crystal, space group, functional, result
ErNiIn, P-62m, r2SCAN, plasma energy 3.8 eV; root mean square Fermi speed 0.37 ×10⁶ m/s; coupling weighted logarithmic mean phonon energy 11 meV; coupling weighted root mean square phonon energy 13 meV; lambda times mean square phonon energy 95 meV²; phonon energy below which half of lambda lies 11 meV
NiCuAuZn, Pmmm, r2SCAN, plasma energy 5.4 eV; root mean square Fermi speed 0.79 ×10⁶ m/s; coupling weighted logarithmic mean phonon energy 14 meV; coupling weighted root mean square phonon energy 16 meV; lambda times mean square phonon energy 36 meV²; phonon energy below which half of lambda lies 14 meV
ErPd3S4, Pm-3n, r2SCAN, plasma energy 2.6 eV; root mean square Fermi speed 0.28 ×10⁶ m/s; states of both spins at Fermi level 0.58 per eV per atom; electron phonon coupling lambda 0.61; transport electron phonon coupling 0.68; phonon energy below which half of the transport coupling lies 10 meV
orthorhombic SrNbO3, -, r2SCAN, plasma energy (a) 4.7 eV; plasma energy (b) 4.7 eV; plasma energy (c) 4.6 eV
SrAuIn3, I4mm, PBEsol + SOC, plasma energy (a) 5.6 eV; plasma energy (c) 5.1 eV
Pt5AgSi, P4/mmm, PBEsol + SOC, plasma energy (a) 5.0 eV; plasma energy (c) 3.8 eV
Sc4AsTe3, Cmmm, PBEsol + SOC, plasma energy 3.1 eV; root mean square Fermi speed 0.40 ×10⁶ m/s; states of both spins at Fermi level 0.55 per eV per atom; electron phonon coupling lambda 0.31; transport electron phonon coupling 0.35; phonon energy below which half of the transport coupling lies 15 meV
YNiC, P42/mmc, r2SCAN, plasma energy (a) 4.4 eV; plasma energy (c) 1.1 eV
YMgIn, P-62m, r2SCAN, plasma energy 1.7 eV; root mean square Fermi speed 0.47 ×10⁶ m/s; coupling weighted logarithmic mean phonon energy 14 meV; coupling weighted root mean square phonon energy 16 meV; lambda times mean square phonon energy 22 meV²; phonon energy below which half of lambda lies 16 meV
fluorite-type ScH2, -, r2SCAN, plasma energy 4.8 eV; root mean square Fermi speed 0.60 ×10⁶ m/s; states of both spins at Fermi level 0.22 per eV per atom; electron phonon coupling lambda 0.31; transport electron phonon coupling 0.40; phonon energy below which half of the transport coupling lies 30 meV
Pr2MoC2, P42/mnm, r2SCAN, plasma energy 2.1 eV; root mean square Fermi speed 0.24 ×10⁶ m/s; coupling weighted logarithmic mean phonon energy 26 meV; coupling weighted root mean square phonon energy 39 meV; lambda times mean square phonon energy 760 meV²; phonon energy below which half of lambda lies 23 meV
SrPt3P, P4/nmm, PBEsol + SOC, plasma energy 3.4 eV; root mean square Fermi speed 0.42 ×10⁶ m/s; states of both spins at Fermi level 0.45 per eV per atom; electron phonon coupling lambda 1.25; transport electron phonon coupling 1.04; phonon energy below which half of the transport coupling lies 5.8 meV
Ni2AlSi, P63/mmc, r2SCAN, plasma energy 5.9 eV; root mean square Fermi speed 0.78 ×10⁶ m/s; coupling weighted logarithmic mean phonon energy 26 meV; coupling weighted root mean square phonon energy 31 meV; lambda times mean square phonon energy 170 meV²; phonon energy below which half of lambda lies 26 meV
Hf4AlC2S, P-6m2, r2SCAN, plasma energy (a) 3.6 eV; plasma energy (c) 1.9 eV
ordered Mg0.5Zn0.5Ag, Fm-3m, r2SCAN, plasma energy 8.9 eV; root mean square Fermi speed 1.42 ×10⁶ m/s; states of both spins at Fermi level 0.25 per eV per atom; electron phonon coupling lambda 0.32; transport electron phonon coupling 0.33; phonon energy below which half of the transport coupling lies 9.5 meV
L12 TaIr3, -, r2SCAN, plasma energy 5.4 eV; root mean square Fermi speed 0.78 ×10⁶ m/s; coupling weighted logarithmic mean phonon energy 19 meV; coupling weighted root mean square phonon energy 19 meV; lambda times mean square phonon energy 77 meV²; phonon energy below which half of lambda lies 20 meV
YZn12, I4/mmm, r2SCAN, plasma energy 5.9 eV; root mean square Fermi speed 1.08 ×10⁶ m/s; coupling weighted logarithmic mean phonon energy 13 meV; coupling weighted root mean square phonon energy 16 meV; lambda times mean square phonon energy 68 meV²; phonon energy below which half of lambda lies 13 meV
L12 FePt3, Pm-3m, PBEsol, "plasma energy (carriers by spin, each) 3.0 eV; states at Fermi level (carriers by spin, each) 0.40 per eV per atom; electron phonon coupling lambda (carriers by spin, each) 0.30; transport electron phonon coupling (carriers by spin, each) 0.33"
RhHf2N2, I4/mmm, r2SCAN, plasma energy (a) 6.3 eV; plasma energy (c) 2.3 eV
La6Pd13Zn4, Im-3m, r2SCAN, plasma energy 2.7 eV; root mean square Fermi speed 0.38 ×10⁶ m/s; states of both spins at Fermi level 0.37 per eV per atom; electron phonon coupling lambda 0.25; transport electron phonon coupling 0.25; phonon energy below which half of the transport coupling lies 10 meV
In3S4, Fd-3m, r2SCAN, plasma energy 3.5 eV; root mean square Fermi speed 0.60 ×10⁶ m/s; states of both spins at Fermi level 0.32 per eV per atom; electron phonon coupling lambda 1.47; transport electron phonon coupling 1.61; phonon energy below which half of the transport coupling lies 7.7 meV
Ca3CuAg, P21/m, r2SCAN, plasma energy 3.5 eV; root mean square Fermi speed 0.47 ×10⁶ m/s; states of both spins at Fermi level 0.61 per eV per atom; electron phonon coupling lambda 0.23; transport electron phonon coupling 0.23; phonon energy below which half of the transport coupling lies 9.7 meV
YRhB4, Pbam, PBEsol, plasma energy 3.0 eV; root mean square Fermi speed 0.40 ×10⁶ m/s; coupling weighted logarithmic mean phonon energy 42 meV; coupling weighted root mean square phonon energy 54 meV; lambda times mean square phonon energy 1200 meV²; phonon energy below which half of lambda lies 48 meV
FeNi5, Cmmm, PBEsol, "plasma energy (carriers by spin, majority) 5.2 eV; states at Fermi level (carriers by spin, majority) 0.16 per eV per atom; electron phonon coupling lambda (carriers by spin, majority) 0.057; transport electron phonon coupling (carriers by spin, majority) 0.056; plasma energy (carriers by spin, minority) 2.7 eV; states at Fermi level (carriers by spin, minority) 0.70 per eV per atom"
V3B2, P4/mbm, r2SCAN, plasma energy (a) 3.7 eV; plasma energy (c) 4.8 eV
YZnGe, P63/mmc, r2SCAN, plasma energy 2.7 eV; root mean square Fermi speed 0.57 ×10⁶ m/s; states of both spins at Fermi level 0.17 per eV per atom; electron phonon coupling lambda 0.19; transport electron phonon coupling 0.19; phonon energy below which half of the transport coupling lies 16 meV
NbNiAs2, Pnma, r2SCAN, plasma energy (a) 2.8 eV; plasma energy (b) 2.9 eV; plasma energy (c) 2.4 eV
Pd8In2S, P4/mmm, r2SCAN, plasma energy 3.0 eV; root mean square Fermi speed 0.43 ×10⁶ m/s; coupling weighted logarithmic mean phonon energy 14 meV; coupling weighted root mean square phonon energy 18 meV; lambda times mean square phonon energy 77 meV²; phonon energy below which half of lambda lies 13 meV
C49 TiGe2, -, r2SCAN, plasma energy 3.0 eV; root mean square Fermi speed 0.45 ×10⁶ m/s; states of both spins at Fermi level 0.27 per eV per atom; electron phonon coupling lambda 0.22; transport electron phonon coupling 0.23; phonon energy below which half of the transport coupling lies 27 meV
eta-Ti3Zn3O, -, r2SCAN, plasma energy 2.1 eV; root mean square Fermi speed 0.17 ×10⁶ m/s; coupling weighted logarithmic mean phonon energy 23 meV; coupling weighted root mean square phonon energy 28 meV; lambda times mean square phonon energy 440 meV²; phonon energy below which half of lambda lies 23 meV
InSb-IV, Cmcm, PBEsol + SOC, plasma energy 5.8 eV; root mean square Fermi speed 1.00 ×10⁶ m/s; coupling weighted logarithmic mean phonon energy 7.5 meV; coupling weighted root mean square phonon energy 9.7 meV; lambda times mean square phonon energy 58 meV²; phonon energy below which half of lambda lies 7.8 meV
ZrRe2, P63/mmc, PBEsol + SOC, plasma energy (a) 3.2 eV; plasma energy (c) 3.4 eV